DFT results

When LaMgN3 (space group P-1) is calculated with DFT (r2SCAN), the shear modulus is 58.1 GPa, the Young's modulus is 142 GPa, the Poisson ratio is 0.22, the density is 4.99 g/cm³, the hydrostatic bulk modulus is 84.7 GPa and the universal anisotropy index is 0.51.
When Mg2Co3Sn (space group R-3m) is calculated with DFT (r2SCAN), the shear modulus is 61.0 GPa, the Young's modulus is 153 GPa, the Poisson ratio is 0.25, the density is 6.14 g/cm³, the hydrostatic bulk modulus is 104 GPa and the universal anisotropy index is 0.20.
When Pd7Ag (space group Fm-3m) is calculated with DFT (r2SCAN), the shear modulus is 54.2 GPa, the Young's modulus is 147 GPa, the Poisson ratio is 0.36, the density is 11.6 g/cm³, the hydrostatic bulk modulus is 170 GPa and the universal anisotropy index is 1.3.
When IrPdGe2 (space group Pmc21) is calculated with DFT (r2SCAN), the shear modulus is 78.1 GPa, the Young's modulus is 202 GPa, the Poisson ratio is 0.29, the density is 11.6 g/cm³, the hydrostatic bulk modulus is 160 GPa and the universal anisotropy index is 0.29.
We ran DFT (r2SCAN) on Y3Sc2Cu3 (space group Immm) and found that its shear modulus is 36.5 GPa, its Young's modulus is 92.8 GPa, its Poisson ratio is 0.27, its density is 5.22 g/cm³, its hydrostatic bulk modulus is 67.4 GPa and its universal anisotropy index is 0.03.
When Y4Ir3Ge (space group Pmm2) is calculated with DFT (r2SCAN), the shear modulus is 31.2 GPa, the Young's modulus is 85.1 GPa, the Poisson ratio is 0.37, the density is 9.54 g/cm³, the hydrostatic bulk modulus is 104 GPa and the universal anisotropy index is 2.3.
We ran DFT (r2SCAN) on MnPt7Si2 (space group I4/mmm) and found that its shear modulus is 77.8 GPa, its Young's modulus is 209 GPa, its Poisson ratio is 0.34, its density is 16 g/cm³, its hydrostatic bulk modulus is 223 GPa and its universal anisotropy index is 0.40.
When C16H8Cl3Cu2N4S4Se4 (space group P-1) is calculated with r2SCAN+rVV10, the shear modulus is 7.1 GPa, the Young's modulus is 18.8 GPa, the Poisson ratio is 0.33, the density is 2.66 g/cm³, the hydrostatic bulk modulus is 17.4 GPa and the universal anisotropy index is 3.3.
We ran DFT (r2SCAN) on L12 uranium trialuminide and found that its shear modulus is 68.7 GPa, its Young's modulus is 164 GPa, its Poisson ratio is 0.19, its density is 6.72 g/cm³, its hydrostatic bulk modulus is 88.2 GPa and its universal anisotropy index is 0.09. As measured, it has a density of 6.7 g/cm³ (293 K).
When TaFeB (space group P-62m) is calculated with DFT (r2SCAN), the shear modulus is 187 GPa, the Young's modulus is 453 GPa, the Poisson ratio is 0.21, the density is 12.5 g/cm³, the hydrostatic bulk modulus is 263 GPa and the universal anisotropy index is 0.18.
We ran r2SCAN+rVV10 on C18H20N4O8 (space group P-1) and found that its shear modulus is 6.3 GPa, its Young's modulus is 16.6 GPa, its Poisson ratio is 0.31, its density is 1.57 g/cm³, its hydrostatic bulk modulus is 13.3 GPa and its universal anisotropy index is 2.6.
We ran DFT (r2SCAN) on CaPtZn2Ga (space group Imm2) and found that its shear modulus is 20.0 GPa, its Young's modulus is 55.4 GPa, its Poisson ratio is 0.39, its density is 7.86 g/cm³, its hydrostatic bulk modulus is 77.0 GPa and its universal anisotropy index is 0.75.
When ZnGa2Sn2 (space group P4/mbm) is calculated with DFT (r2SCAN), the shear modulus is 13.3 GPa, the Young's modulus is 36.9 GPa, the Poisson ratio is 0.39, the density is 6.50 g/cm³, the hydrostatic bulk modulus is 53.7 GPa and the universal anisotropy index is 0.80.
When AgSbSiO5 (space group Pnna) is calculated with DFT (r2SCAN), the shear modulus is 51.9 GPa, the Young's modulus is 132 GPa, the Poisson ratio is 0.27, the density is 5.21 g/cm³, the hydrostatic bulk modulus is 97.1 GPa and the universal anisotropy index is 0.70.
When EuMnOS (space group P63mc) is calculated with DFT (r2SCAN), the shear modulus is 31.4 GPa, the Young's modulus is 81.7 GPa, the Poisson ratio is 0.30, the density is 5.62 g/cm³, the hydrostatic bulk modulus is 66.4 GPa and the universal anisotropy index is 0.37.
We ran DFT (r2SCAN) on Zr5Mn4Rh (space group P4/mmm) and found that its shear modulus is 32.9 GPa, its Young's modulus is 88.2 GPa, its Poisson ratio is 0.34, its density is 6.93 g/cm³, its hydrostatic bulk modulus is 90.6 GPa and its universal anisotropy index is 0.91.
When Ba4Nb4O11 (space group Cmmm) is calculated with DFT (r2SCAN), the shear modulus is 87.2 GPa, the Young's modulus is 222 GPa, the Poisson ratio is 0.27, the density is 6.60 g/cm³, the hydrostatic bulk modulus is 157 GPa and the universal anisotropy index is 0.22.
We ran DFT (r2SCAN) on CaGaAl2 (space group Pnma) and found that its shear modulus is 38.5 GPa, its Young's modulus is 94.4 GPa, its Poisson ratio is 0.23, its density is 3.12 g/cm³, its hydrostatic bulk modulus is 57.1 GPa and its universal anisotropy index is 0.25.
When V4Fe3Co (space group P4/mmm) is calculated with DFT (r2SCAN), the shear modulus is 93.3 GPa, the Young's modulus is 229 GPa, the Poisson ratio is 0.23, the density is 7.22 g/cm³, the hydrostatic bulk modulus is 140 GPa and the universal anisotropy index is 0.05.
We ran r2SCAN+rVV10 on Mg(BC4N4)2·2H2O (space group I-42d) and found that its shear modulus is 7.2 GPa, its Young's modulus is 19.6 GPa, its Poisson ratio is 0.36, its density is 1.41 g/cm³, its hydrostatic bulk modulus is 22.7 GPa and its universal anisotropy index is 0.79.
When type-I clathrate Sn (space group Pm-3n) is calculated with DFT (r2SCAN), the shear modulus is 21.1 GPa, the Young's modulus is 53.3 GPa, the Poisson ratio is 0.26, the density is 4.95 g/cm³, the hydrostatic bulk modulus is 37.3 GPa and the universal anisotropy index is 0.00. Experiment gives Sn (I41/amd) a Young's modulus of 55 GPa (298 K). Experiment gives Sn (tetragonal, I41/amd) a Poisson's ratio of 0.33 (298 K). Experiment gives Sn (β (white), I41/amd) a density of 7.31 g/cm³ (293 K). Experiment gives Sn (β, I41/amd) a bulk modulus of 58.2 GPa (293 K). Experiment gives Sn (β-Sn (white), I41/amd) a shear modulus of 19.9 GPa.
We ran DFT (r2SCAN) on LaY11 (space group P6/mmm) and found that its shear modulus is 21.5 GPa, its Young's modulus is 54.0 GPa, its Poisson ratio is 0.26, its density is 4.54 g/cm³, its hydrostatic bulk modulus is 36.9 GPa and its universal anisotropy index is 0.26.
We ran DFT (r2SCAN) on Co2GaGe2 (space group P-3m1) and found that its shear modulus is 65.0 GPa, its Young's modulus is 171 GPa, its Poisson ratio is 0.31, its density is 8.23 g/cm³, its hydrostatic bulk modulus is 150 GPa and its universal anisotropy index is 0.41.
We ran r2SCAN+rVV10 on C20H28CuN10O8 (space group P-1) and found that its shear modulus is 6.2 GPa, its Young's modulus is 16.5 GPa, its Poisson ratio is 0.34, its density is 1.67 g/cm³, its hydrostatic bulk modulus is 16.3 GPa and its universal anisotropy index is 2.7.
We ran DFT (r2SCAN) on PdIn2Ga3 (space group P63/mmc) and found that its shear modulus is 18.8 GPa, its Young's modulus is 52.0 GPa, its Poisson ratio is 0.38, its density is 7.95 g/cm³, its hydrostatic bulk modulus is 71.2 GPa and its universal anisotropy index is 0.69.
When TiNiRuAl (space group F-43m) is calculated with DFT (r2SCAN), the shear modulus is 89.2 GPa, the Young's modulus is 232 GPa, the Poisson ratio is 0.30, the density is 7.34 g/cm³, the hydrostatic bulk modulus is 197 GPa and the universal anisotropy index is 0.59.
We ran DFT (r2SCAN) on LiNO3 (space group R-3c) and found that its shear modulus is 31.2 GPa, its Young's modulus is 76.4 GPa, its Poisson ratio is 0.23, its density is 2.42 g/cm³, its hydrostatic bulk modulus is 45.3 GPa and its universal anisotropy index is 0.57. In experiments on it, the density is 2.4 g/cm³ (298 K) and the bulk modulus is 40 GPa.
We ran DFT (r2SCAN) on Y3Mg2Pd3 (space group P63/mcm) and found that its shear modulus is 23.9 GPa, its Young's modulus is 63.9 GPa, its Poisson ratio is 0.33, its density is 6.04 g/cm³, its hydrostatic bulk modulus is 64.6 GPa and its universal anisotropy index is 0.33.
When Sc6NiPt5 (space group Cmmm) is calculated with DFT (r2SCAN), the shear modulus is 44.3 GPa, the Young's modulus is 120 GPa, the Poisson ratio is 0.36, the density is 10.4 g/cm³, the hydrostatic bulk modulus is 142 GPa and the universal anisotropy index is 0.28.
When Sr4AuBi2Sb2 (space group C2/m) is calculated with r2SCAN+rVV10, the shear modulus is 13.2 GPa, the Young's modulus is 35.2 GPa, the Poisson ratio is 0.33, the density is 6.41 g/cm³, the hydrostatic bulk modulus is 34.2 GPa and the universal anisotropy index is 3.0.
We ran DFT (r2SCAN) on BaGeSi (space group P213) and found that its shear modulus is 33.2 GPa, its Young's modulus is 81.8 GPa, its Poisson ratio is 0.23, its density is 4.94 g/cm³, its hydrostatic bulk modulus is 51.3 GPa and its universal anisotropy index is 0.35.
When V4SiC2As (space group P-6m2) is calculated with DFT (r2SCAN), the shear modulus is 113 GPa, the Young's modulus is 289 GPa, the Poisson ratio is 0.28, the density is 5.96 g/cm³, the hydrostatic bulk modulus is 214 GPa and the universal anisotropy index is 0.97.